LC-ωPBE-D3(BJ)/SMD//B3LYP-D4 with no outer waters gives the aqueous conversion of [La(H2O)9]³⁺ (tricapped trigonal prismatic, singlet) to [La(H2O)10]³⁺ (bicapped square antiprismatic, singlet) (balanced by liquid water) (remark: not checked against measurements) a standard Gibbs energy change at 25 °C of 33.5 kJ/mol. HSE06 ΔSCF on r2SCAN geometries predicts that an In atom (neighbours O at 2.11, 2.12, 2.16, 2.19, 2.23 and 2.34 Å; nearest metal Ga at 3.03 Å) in amorphous In-Ga-Zn oxide (In:Ga:Zn = 2:2:1) (defect-free, quenched sample 7) (remark: not checked against measurements; a learned potential made the glass) has a core-level In 3d binding-energy shift (relative to its element's mean in the defect-free film) of -0.20 eV. r2SCAN meta-GGA predicts that an O atom (bonded to 3 In at 2.11 to 2.26 Å) in a-InGaZnO4 at a low density of 4.75 g/cm³ (defect-free, quenched sample 1) (remark: such values missed their lab check; a learned potential made the glass) has a quadrupole coupling C_Q of ¹⁷O of 3.69 MHz and a field-gradient asymmetry η of 0.21. rev-vdW-DF2 predicts that CHNH adsorbed on Si-terminated Mo3Si(110) has a N-H bond length within the adsorbate of 1.03 Å. DD-PBE0 predicts that absorbed moisture (a single H2O, molecular or as two -OH groups) in amorphous indium-gallium-zinc oxide with a metal atom ratio of 5:1:3 (at a site beside a void where it rests at charge 0 as two hydroxyls, with O bonded to Zn at 2.03 Å, In at 2.22 Å, In at 2.31 Å, and O bonded to In at 2.13 Å, In at 2.16 Å, In at 2.43 Å) (remark: a learned potential made the glass; not checked against measurements, and a related check on crystals missed; one site in one model) has an energy as two hydroxyls less that as the whole molecule of -1.51 eV. rev-vdW-DF2 predicts that gaseous Al(iPr-guan)2H (from the crystal with space group P21/c, 4 formula units per primitive cell) has a dipole moment of 2.99 D and a mean Al-N bond length of 1.997 Å. RPBE predicts that a lone ruthenium adatom on a pseudomorphic Pd monolayer film on Cu(111) (remark: the same calculation in r2SCAN+rVV10 missed its lab check on metal adatoms; the adatom is metastable, as it's lower once it enters or rearranges the surface; the adatom is partly embedded, or the surface buckles under it; the added element's arrangement is assumed) has an adsorption energy from the free atom (negative if bound) of -2.832 eV. r2SCAN+rVV10 predicts that the reaction Mo(NtBu)2(NMe2)2 → Mo(NtBu)2(NMe2)* + NMe2* (Mo(NtBu)2(NMe2)2 = bis(tert-butylimido)bis(dimethylamido)molybdenum) at a full inhibitor layer of acetylacetone (enol) (bound by Hacac → C5H7O2* + ½ H2; 3.3 per nm²), less one molecule per cell, on bare Mo(110) surface (1.54 nm² cell) (remark: not checked against measurements) has a transition-state energy (relative to the separated reactants) of 0.82 eV, an activation barrier (from the adsorbed state) of 1.78 eV and a shift of the transition-state energy by the inhibitor (inhibited less uninhibited surface, each at its best site) of 5.47 eV. r2SCAN+rVV10 gives the reaction MoCl5 → MoCl5* (between the inhibitors) at a full inhibitor layer of acetylacetone (enol) (bound by Hacac → C5H7O2* + ½ H2; 2.7 per nm²) on bare Co(0001) surface (1.47 nm² cell) (remark: not checked against measurements; the inhibitors move aside, over an unknown barrier; the top may be a constrained point on the way into the layer) a transition-state energy (relative to the separated reactants) of -0.45 eV. ωB97M-V without VV10//ωB97X-D3(BJ) predicts that gaseous InMe2(OiPr) (name: isopropoxodimethylindium) (remark: not checked against measurements) has a mean static electronic polarizability of 15.7 Å³. r2SCAN ΔSCF on r2SCAN+rVV10 geometries predicts that an F atom (bonded to W, and to Ni of the surface) of intact adsorbed WF6 on bare NiSi(010), in the setting Pnma, whose b is the shortest axis (coverage 0.89 per nm²) (remark: not checked against measurements; the thin slab distorts; the surface is metastable, as it has a lower form; partly dissociated, with a bond stretched by over 18%; at best metastable, as a reacted form is lower) has a core-level F 1s binding-energy shift (relative to F bonded to W in gaseous WF6, after adding the adsorbate-free surface's work function) of -3.98 eV, an initial-state part of the F 1s shift (relative to F bonded to W in gaseous WF6, after adding the adsorbate-free surface's work function) of -1.10 eV and a final-state (screening) part of the F 1s shift (relative to F bonded to W in gaseous WF6, after adding the adsorbate-free surface's work function) of -2.88 eV. r2SCAN+rVV10//rev-vdW-DF2 predicts that Ir(CH2CCH2) adsorbed on Ir(211) (remark: the same calculation in rev-vdW-DF2 missed its lab check) has a formation energy (against Ir(s), CH4(g) and H2(g)) of 2.24 eV. ωB97X-D3(BJ) predicts that gaseous InMeBr2 (name: dibromo(methyl)indium) has a In-C distance of 2.120 Å, a In-Br distance (center to ligand) of 2.444 Å, a Br-In-Br angle of 112 degrees and a Br-In-C angle of 124 degrees. LAK on r2SCAN geometries predicts that a hydroxyl's O at interstitial H (charge -1; with two electrons trapped on metals) in amorphous In-Ga-O with In:Ga = 2:1 (remark: such values missed their lab check; a learned potential made the glass; some sites may ionize in a larger cell; some sites aren't minima in HSE06; some sites include a lasting rearrangement of the glass; most sites are probably less stable than at charge +1) has a size of the quadrupole coupling C_Q of ¹⁷O (mean over 8 sites) of 5.17 MHz, a size of the quadrupole coupling C_Q of ¹⁷O (lowest of 8 sites) of 4.08 MHz, a size of the quadrupole coupling C_Q of ¹⁷O (highest of 8 sites) of 7.15 MHz and a scatter (1σ) of the size of the quadrupole coupling C_Q of ¹⁷O (over 8 sites) of 1.25 MHz. PBE0-D3(BJ) predicts that the gas-phase reaction Si(NHiPr)(OMe)3 → Si(OMe)3 + NHiPr has a Si-N distance to the leaving ligand in the reactant of 1.693 Å, a total Wiberg-Mayer bond order to the leaving ligand of 0.86, a relaxed force constant of the bond that breaks of 460 N/m, a Bader charge on the leaving ligand in the reactant of -0.76 e and an electronic dissociation energy to unrelaxed fragments of 464 kJ/mol. optB88-vdW//rev-vdW-DF2 predicts that CH3 on Ni-terminated δ-Ni2Si(100), axes b < a < c (remark: the same calculation in rev-vdW-DF2 missed its lab check on binding energies) has a harmonic free energy of adsorption at 10 Pa (200 °C) of -0.84 eV, a harmonic free energy of adsorption at 10 Pa (300 °C) of -0.59 eV and a harmonic free energy of adsorption at 10 Pa (400 °C) of -0.34 eV. HSE06 hybrid DFT gives Zr_La in hexagonal lanthanum(III) oxide (space group P-3m1) (net spin 0 μB at charge +1 and 1 μB at charge 0, in a metastable form at charge +1) (remark: such values missed their lab check) a relaxation energy (charge +1, from the geometry of charge 0) of 1.12 eV, a Huang Rhys factor (charge +1, from the geometry of charge 0) of 33, an effective phonon energy (charge +1, along the +1/0 configuration coordinate) of 29 meV and an effective phonon energy (charge 0, along the +1/0 configuration coordinate) of 27 meV. HSE06 hybrid DFT gives B on C's site in 3C-SiC (space group F-43m) (3C polytype, charge +1, spin 1, about C3v symmetry, nucleus: C with 4 Si at 1.86 to 1.89 Å, 3.17 Å from the atom with the most spin, mean of 3 alike) (remark: the ground state is unsure) an isotropic ¹³C hyperfine coupling a of 0.83 MHz, an axial ¹³C hyperfine coupling b (A∥ = a + 2b) of 1.80 MHz, a net spin on the atom (in its Voronoi cell) of 0.028 electrons, a net s spin on the atom (in its PAW sphere) of 0.001 electrons and a net p spin on the atom (in its PAW sphere) of 0.017 electrons. HSE06+D3(BJ)//r2SCAN+rVV10 predicts that a single Co atom adsorbed on clean AlN(10-10) (remark: the same calculation in r2SCAN+rVV10 missed its lab check on metal adatoms; functionals disagree on its spin) has an adsorption energy from the free atom (negative if bound) of -2.346 eV. HSE06 hybrid DFT gives interstitial Cu in Ge4Se3S (space group P-1) (an ordered alloy) a distance from the Cu atom to its nearest neighbour, Ge (charge +1) of 2.36 Å. r2SCAN-D4//ωB97X-D3(BJ) gives the RhF5 + F channel of gas-phase RhF6 dissociation (remark: not checked against measurements) a bond dissociation energy at 0 K of 2.73 eV. r2SCAN meta-GGA predicts that lanthanum-doped zinc blende GaN, 25 at.% on the cation sublattice (stress-free, one quasi-random Ga36La12N48 cell) (remark: not checked against measurements) has a lattice constant a of 4.758 Å. r2SCAN on r2SCAN+rVV10 geometries gives intact adsorbed C2H4 on Ru(0001) surface with a 1/4 ML p(2×2) oxygen adlayer in hcp hollow sites (coverage 0.99 per nm²) a work function with the adsorbate of 4.82 eV. r2SCAN meta-GGA gives Ti_Zr in HZO (space group P21) (an ordered alloy) (remark: the spin is unsure) a unpaired electrons (charge +2) of 0.0, a unpaired electrons (charge 0) of 0.0, a unpaired electrons (charge -1) of 1, a unpaired electrons (charge -2) of 2, a local moment on the Ti atom (charge -1, in its PAW sphere) of 0.88 μB and a local moment on the Ti atom (charge -2, in its PAW sphere) of 1.48 μB.